Simulation summary

Calculations on HfGeSe4 in I41/a with SevenNet-l3i5 (machine-learned potential) yield a formation energy of -0.65 eV per atom.

Calculations on HfSnS2Te2 in P3m1 with r2SCAN+D3(BJ) yield a formation energy of -0.84 eV per atom.

With r²SCAN, we obtain for Rb3K2AgSb2 in R-3m a formation energy of -0.53 eV per atom.

Calculations on TaWNb2P4 in Fmm2 with HSE06 yield a formation energy of -0.99 eV per atom.

Calculations on Sn3Si7 in Imm2 with PBEsol yield a formation energy of 0.12 eV per atom.

With r²SCAN, we obtain for Ba2Ir2CoRhB4 in C222 a formation energy of -0.51 eV per atom.

With LDA, we obtain for NiAs-type CrTe in P63/mmc a formation energy of 0.20 eV per atom.

With HSE06, we obtain for Be3Hg5S6Se2 in P3m1 (remark: doubtful: it includes the strain energy of another functional's geometry) a formation energy of -0.41 eV per atom.

Calculations on LaAgSb in I41md with HSE06 (remark: doubtful: it includes the strain energy of another functional's geometry) yield a formation energy of -0.87 eV per atom.

With MACE-MPA-0 (machine-learned potential), we obtain for Na3TeO4Cl in P-43m a formation energy of -1.57 eV per atom.

Calculations on ZrHfSe2Te2 in P2/m with HSE06 (remark: doubtful: it includes the strain energy of another functional's geometry) yield a formation energy of -1.27 eV per atom.

Calculations on SrCaPb2TeSeS2 in Pm with HSE06 yield a formation energy of -1.32 eV per atom.

With RPA@PBEsol, we obtain for Co2In3 in P-3m1 (remark: doubtful: it includes the strain energy of another functional's geometry) a formation energy of 0.04 eV per atom.

Calculations on Mg2NiGa3 in Pmm2 with HSE06 yield a formation energy of -0.20 eV per atom.

Calculations on BaNa2HfSe3S in Cm with r²SCAN yield a formation energy of -1.70 eV per atom.

Calculations on ZrMoGe4 in Cmmm with PBEsol yield a formation energy of -0.32 eV per atom.

Calculations on InAg2Sb in R-3m with RPA@r2SCAN yield a formation energy of 0.12 eV per atom.

Calculations on CdZn3Te3S in Amm2 with PET-MAD-S 1.6 (machine-learned potential) yield a formation energy of -0.66 eV per atom.

With r²SCAN, we obtain for BaSrMg4Ag6 in P6/mmm a formation energy of -0.19 eV per atom.

Calculations on PtZnIn in F-43m with r²SCAN yield a formation energy of -0.48 eV per atom.

Calculations on Hf2SnS6 in C2/m with rVV10 yield a formation energy of -1.26 eV per atom.

With HSE06, we obtain for BaMgIn2Ge in Imm2 a formation energy of -0.43 eV per atom.

With BEEF-vdW, we obtain for Y2HfAs3 in P-3m1 a formation energy of -1.32 eV per atom.

With LDA, we obtain for MoInO4 in Cmmm a formation energy of -2.10 eV per atom.